orthorhombic niobium nickel phosphide NbNiP (Pnma, #62) (r2SCAN-relaxed structure, b < a < c) was studied in LAK + Boltzmann transport with a constant mean free path (remark: the same calculation in r2SCAN missed its lab check; the mean Hall coefficient's sign depends on the scattering that is assumed), where its ordinary weak-field Hall coefficient at 295 K (negative if electron-like) (field along a) equals 16.5 ×10⁻¹⁰ m³/C, its ordinary weak-field Hall coefficient at 295 K (negative if electron-like) (field along b) equals 18.6 ×10⁻¹⁰ m³/C, its ordinary weak-field Hall coefficient at 295 K (negative if electron-like) (field along c) equals -22.5 ×10⁻¹⁰ m³/C and its ordinary weak-field Hall coefficient at 295 K (negative if electron-like) (averaged over directions) equals 4.20 ×10⁻¹⁰ m³/C.

tetragonal GeSbTi (P4/nmm, #129) (at the r2SCAN equilibrium geometry) was studied in LAK + Boltzmann transport with a constant mean free path (remark: the same calculation in r2SCAN missed its lab check; a component's sign depends on the scattering that is assumed; so anisotropic that a polycrystal's value can lie far from the mean), where its ordinary weak-field Hall coefficient at 295 K (negative if electron-like) (field along a) equals 3.31 ×10⁻¹⁰ m³/C, its ordinary weak-field Hall coefficient at 295 K (negative if electron-like) (field along c) equals 3.48 ×10⁻¹⁰ m³/C and its ordinary weak-field Hall coefficient at 295 K (negative if electron-like) (averaged over directions) equals 3.37 ×10⁻¹⁰ m³/C.

Within r2SCAN + Boltzmann transport with a constant mean free path, hexagonal intermetallic LaAg$_{3}$Al$_{2}$ (P6/mmm, #191) (at the r2SCAN equilibrium geometry) (remark: this method missed its lab check) is found to have an ordinary weak-field Hall coefficient at 295 K (negative if electron-like) (field along a) of 1.46 ×10⁻¹⁰ m³/C, an ordinary weak-field Hall coefficient at 295 K (negative if electron-like) (field along c) of 3.41 ×10⁻¹⁰ m³/C and an ordinary weak-field Hall coefficient at 295 K (negative if electron-like) (averaged over directions) of 2.11 ×10⁻¹⁰ m³/C.

Within PBEsol + Boltzmann transport with a constant mean free path, 9R Li (R-3m) (r2SCAN structure) (remark: the same calculation in r2SCAN missed its lab check) is found to have an ordinary weak-field Hall coefficient at 295 K (negative if electron-like) (field along a) of -1.13 ×10⁻¹⁰ m³/C, an ordinary weak-field Hall coefficient at 295 K (negative if electron-like) (field along c) of -0.808 ×10⁻¹⁰ m³/C and an ordinary weak-field Hall coefficient at 295 K (negative if electron-like) (averaged over directions) of -1.02 ×10⁻¹⁰ m³/C.

Within r2SCAN + spin-orbit coupling + Boltzmann transport with a constant mean free path, Li3Pd (Fm-3m) (r2SCAN structure) (remark: the same calculation in r2SCAN missed its lab check) is found to have an ordinary weak-field Hall coefficient at 295 K (negative if electron-like) of 2.73 ×10⁻¹⁰ m³/C.

B2 MgAg (Pm-3m) (r2SCAN structure) was studied in HSE06 + Boltzmann transport with a constant relaxation time (remark: the same calculation in r2SCAN missed its lab check on Hall coefficients for a constant mean free path), where its ordinary weak-field Hall coefficient at 295 K (negative if electron-like) equals -0.075 ×10⁻¹⁰ m³/C.

Within LAK + Boltzmann transport with a constant relaxation time, orthorhombic Ni$_{3}$Ta (relaxed using the r2SCAN functional, a the shortest axis and b the longest) (remark: the same calculation in r2SCAN missed its lab check on Hall coefficients for a constant mean free path; so anisotropic that a polycrystal's value can lie far from the mean) is found to have an ordinary weak-field Hall coefficient at 295 K (negative if electron-like) (field along a) of 7.27 ×10⁻¹⁰ m³/C, an ordinary weak-field Hall coefficient at 295 K (negative if electron-like) (field along b) of 1.97 ×10⁻¹⁰ m³/C, an ordinary weak-field Hall coefficient at 295 K (negative if electron-like) (field along c) of 2.41 ×10⁻¹⁰ m³/C and an ordinary weak-field Hall coefficient at 295 K (negative if electron-like) (averaged over directions) of 3.88 ×10⁻¹⁰ m³/C.

tetragonal tantalum molybdenum boride TaMo$_{2}$B$_{2}$ (P4/mbm, #127) (at the r2SCAN equilibrium geometry) was studied in PBEsol + Boltzmann transport with a constant relaxation time (remark: the same calculation in r2SCAN missed its lab check on Hall coefficients for a constant mean free path), where its ordinary weak-field Hall coefficient at 295 K (negative if electron-like) (field along a) equals -2.57 ×10⁻¹⁰ m³/C, its ordinary weak-field Hall coefficient at 295 K (negative if electron-like) (field along c) equals -3.60 ×10⁻¹⁰ m³/C and its ordinary weak-field Hall coefficient at 295 K (negative if electron-like) (averaged over directions) equals -2.91 ×10⁻¹⁰ m³/C.

rhombohedral magnesium iridium silicide MgIr$_{3}$Si$_{7}$ (R$\bar{3}$c, #167) (at the r2SCAN equilibrium geometry) was studied in HSE06 + Boltzmann transport with a constant relaxation time (remark: the same calculation in r2SCAN missed its lab check on Hall coefficients for a constant mean free path), where its ordinary weak-field Hall coefficient at 295 K (negative if electron-like) (field along a) equals 7.67 ×10⁻¹⁰ m³/C, its ordinary weak-field Hall coefficient at 295 K (negative if electron-like) (field along c) equals 9.75 ×10⁻¹⁰ m³/C and its ordinary weak-field Hall coefficient at 295 K (negative if electron-like) (averaged over directions) equals 8.36 ×10⁻¹⁰ m³/C.

tetragonal intermetallic Hf$_{2}$In$_{5}$ (P4/mbm, #127) (at the r2SCAN equilibrium geometry) was studied in HSE06 + Boltzmann transport with a constant mean free path (remark: the same calculation in r2SCAN missed its lab check; so anisotropic that a polycrystal's value can lie far from the mean), where its ordinary weak-field Hall coefficient at 295 K (negative if electron-like) (field along a) equals 9.59 ×10⁻¹⁰ m³/C, its ordinary weak-field Hall coefficient at 295 K (negative if electron-like) (field along c) equals 1.87 ×10⁻¹⁰ m³/C and its ordinary weak-field Hall coefficient at 295 K (negative if electron-like) (averaged over directions) equals 7.02 ×10⁻¹⁰ m³/C.

Within r2SCAN + Boltzmann transport with a constant mean free path, rhombohedral quicksilver (R$\bar{3}$m, #166) (at the r2SCAN equilibrium geometry) (remark: this method missed its lab check; the lattice has imaginary phonons at 295 K in one or more functionals; the bands' parts of the mean Hall coefficient nearly cancel, so unequal scattering could change even its sign) is found to have an ordinary weak-field Hall coefficient at 295 K (negative if electron-like) (field along a) of -0.924 ×10⁻¹⁰ m³/C, an ordinary weak-field Hall coefficient at 295 K (negative if electron-like) (field along c) of -0.733 ×10⁻¹⁰ m³/C and an ordinary weak-field Hall coefficient at 295 K (negative if electron-like) (averaged over directions) of -0.860 ×10⁻¹⁰ m³/C.

Within HSE06 + Boltzmann transport with a constant relaxation time, hcp calcium metal (P6$_{3}$/mmc, #194) (at the r2SCAN equilibrium geometry) (remark: the same calculation in r2SCAN missed its lab check on Hall coefficients for a constant mean free path; the mean Hall coefficient's sign depends on the scattering that is assumed) is found to have an ordinary weak-field Hall coefficient at 295 K (negative if electron-like) (field along a) of -0.688 ×10⁻¹⁰ m³/C, an ordinary weak-field Hall coefficient at 295 K (negative if electron-like) (field along c) of 0.590 ×10⁻¹⁰ m³/C and an ordinary weak-field Hall coefficient at 295 K (negative if electron-like) (averaged over directions) of -0.262 ×10⁻¹⁰ m³/C.

tetragonal magnesium iridium aluminum boride Mg$_{2}$Ir$_{5}$AlB$_{2}$ (P4/mbm, #127) (at the r2SCAN equilibrium geometry) was studied in PBEsol + Boltzmann transport with a constant mean free path (remark: the same calculation in r2SCAN missed its lab check; a component's sign depends on the scattering that is assumed; so anisotropic that a polycrystal's value can lie far from the mean), where its ordinary weak-field Hall coefficient at 295 K (negative if electron-like) (field along a) equals 2.85 ×10⁻¹⁰ m³/C, its ordinary weak-field Hall coefficient at 295 K (negative if electron-like) (field along c) equals -0.854 ×10⁻¹⁰ m³/C and its ordinary weak-field Hall coefficient at 295 K (negative if electron-like) (averaged over directions) equals 1.61 ×10⁻¹⁰ m³/C.

Within r2SCAN + spin-orbit coupling + Boltzmann transport with a constant mean free path, alpha′-Ag3In (Pm-3m) (r2SCAN structure) (remark: the same calculation in r2SCAN missed its lab check) is found to have an ordinary weak-field Hall coefficient at 295 K (negative if electron-like) of -0.041 ×10⁻¹⁰ m³/C.

Within r2SCAN + Boltzmann transport with a constant relaxation time, Cu3Au-type Ir$_{3}$Sc (at the r2SCAN equilibrium geometry) (remark: this method missed its lab check on Hall coefficients for a constant mean free path) is found to have an ordinary weak-field Hall coefficient at 295 K (negative if electron-like) of 1.20 ×10⁻¹⁰ m³/C.

Within HSE06 + Boltzmann transport with a constant relaxation time, tetragonal palladium cadmium phosphide Pd$_{5}$CdP (P4/mmm, #123) (at the r2SCAN equilibrium geometry) (remark: the same calculation in r2SCAN missed its lab check on Hall coefficients for a constant mean free path; the mean Hall coefficient's sign depends on the scattering that is assumed) is found to have an ordinary weak-field Hall coefficient at 295 K (negative if electron-like) (field along a) of 0.995 ×10⁻¹⁰ m³/C, an ordinary weak-field Hall coefficient at 295 K (negative if electron-like) (field along c) of -2.22 ×10⁻¹⁰ m³/C and an ordinary weak-field Hall coefficient at 295 K (negative if electron-like) (averaged over directions) of -0.076 ×10⁻¹⁰ m³/C.

Pd3Pb2Te2 (Pmmn) (r2SCAN structure, axes a < c < b) was studied in HSE06 + Boltzmann transport with a constant relaxation time (remark: the same calculation in r2SCAN missed its lab check on Hall coefficients for a constant mean free path), where its ordinary weak-field Hall coefficient at 295 K (negative if electron-like) (field along a) equals 0.131 ×10⁻¹⁰ m³/C, its ordinary weak-field Hall coefficient at 295 K (negative if electron-like) (field along b) equals -3.56 ×10⁻¹⁰ m³/C, its ordinary weak-field Hall coefficient at 295 K (negative if electron-like) (field along c) equals -9.59 ×10⁻¹⁰ m³/C and its ordinary weak-field Hall coefficient at 295 K (negative if electron-like) (averaged over directions) equals -4.34 ×10⁻¹⁰ m³/C.

Within HSE06 + Boltzmann transport with a constant mean free path, cubic lithium cadmium germanide Li$_{2}$CdGe (Fm$\bar{3}$m, #225) (at the r2SCAN equilibrium geometry) (remark: the same calculation in r2SCAN missed its lab check; the lattice has imaginary phonons at 295 K in one or more functionals; the mean Hall coefficient's sign depends on the scattering that is assumed) is found to have an ordinary weak-field Hall coefficient at 295 K (negative if electron-like) of 1.11 ×10⁻¹⁰ m³/C.

Within r2SCAN + spin-orbit coupling + Boltzmann transport with a constant mean free path, orthorhombic intermetallic LuNiGa$_{4}$ (Cmcm, #63) (relaxed using the r2SCAN functional, a the shortest axis and b the longest) (remark: the same calculation in r2SCAN missed its lab check; so anisotropic that a polycrystal's value can lie far from the mean) is found to have an ordinary weak-field Hall coefficient at 295 K (negative if electron-like) (field along a) of 1.12 ×10⁻¹⁰ m³/C, an ordinary weak-field Hall coefficient at 295 K (negative if electron-like) (field along b) of 3.23 ×10⁻¹⁰ m³/C, an ordinary weak-field Hall coefficient at 295 K (negative if electron-like) (field along c) of 2.55 ×10⁻¹⁰ m³/C and an ordinary weak-field Hall coefficient at 295 K (negative if electron-like) (averaged over directions) of 2.30 ×10⁻¹⁰ m³/C.

Within LAK + Boltzmann transport with a constant relaxation time, NbPt3 (P21/m) (r2SCAN structure, axes a < b < c) (remark: the same calculation in r2SCAN missed its lab check on Hall coefficients for a constant mean free path; the mean Hall coefficient's sign depends on the scattering that is assumed; so anisotropic that a polycrystal's value can lie far from the mean) is found to have an ordinary weak-field Hall coefficient at 295 K (negative if electron-like) (averaged over directions) of 1.99 ×10⁻¹⁰ m³/C.

Within r2SCAN + Boltzmann transport with a constant relaxation time, hexagonal intermetallic CaCdSn (P$\bar{6}$2m, #189) (at the r2SCAN equilibrium geometry) (remark: this method missed its lab check on Hall coefficients for a constant mean free path; the mean Hall coefficient's sign depends on the scattering that is assumed) is found to have an ordinary weak-field Hall coefficient at 295 K (negative if electron-like) (field along a) of 63.3 ×10⁻¹⁰ m³/C, an ordinary weak-field Hall coefficient at 295 K (negative if electron-like) (field along c) of 17.3 ×10⁻¹⁰ m³/C and an ordinary weak-field Hall coefficient at 295 K (negative if electron-like) (averaged over directions) of 48.0 ×10⁻¹⁰ m³/C.

Within HSE06 + Boltzmann transport with a constant mean free path, orthorhombic hafnium iridium germanide HfIrGe (Pnma, #62) (r2SCAN-relaxed structure, b < a < c) (remark: the same calculation in r2SCAN missed its lab check; the mean Hall coefficient's sign depends on the scattering that is assumed) is found to have an ordinary weak-field Hall coefficient at 295 K (negative if electron-like) (field along a) of -1.52 ×10⁻¹⁰ m³/C, an ordinary weak-field Hall coefficient at 295 K (negative if electron-like) (field along b) of 1.22 ×10⁻¹⁰ m³/C, an ordinary weak-field Hall coefficient at 295 K (negative if electron-like) (field along c) of 0.237 ×10⁻¹⁰ m³/C and an ordinary weak-field Hall coefficient at 295 K (negative if electron-like) (averaged over directions) of -0.021 ×10⁻¹⁰ m³/C.

Within PBEsol + Boltzmann transport with a constant relaxation time, B2 RhAl (Pm-3m) (r2SCAN structure) (remark: the same calculation in r2SCAN missed its lab check on Hall coefficients for a constant mean free path; the mean Hall coefficient's sign depends on the scattering that is assumed) is found to have an ordinary weak-field Hall coefficient at 295 K (negative if electron-like) of 1.07 ×10⁻¹⁰ m³/C.

Within r2SCAN + Boltzmann transport with a constant mean free path, Chevrel-phase Mo$_{6}$S$_{8}$Tl (at the r2SCAN equilibrium geometry) (remark: this method missed its lab check) is found to have an ordinary weak-field Hall coefficient at 295 K (negative if electron-like) (field along a) of -6.48 ×10⁻¹⁰ m³/C, an ordinary weak-field Hall coefficient at 295 K (negative if electron-like) (field along c) of -4.63 ×10⁻¹⁰ m³/C and an ordinary weak-field Hall coefficient at 295 K (negative if electron-like) (averaged over directions) of -5.86 ×10⁻¹⁰ m³/C.